DFT results

At the HSE06 hybrid DFT level, Li on Mg's site in MgGeP2 (I-42d) (remark: further charges may be stable) shows a (-/0) thermodynamic transition level above the valence band edge of 0.05 eV and a (-/0) thermodynamic transition level below the conduction band edge of 2.06 eV.